Computed values

1. luzonite-type Ga3AlAs4, hydrogen dopant on an arsenic site, alloy with ordered site occupancies: r²SCAN distance from the H atom to its nearest neighbour, Al (charge +2) 1.62 Å, displacement of the H atom from the lattice site (charge +2) 0.69 Å, distance from the H atom to its nearest neighbour, Ga (charge 0) 1.84 Å, displacement of the H atom from the lattice site (charge 0) 1.27 Å, distance from the H atom to its nearest neighbour, Ga (charge -2) 1.58 Å, displacement of the H atom from the lattice site (charge -2) 1.16 Å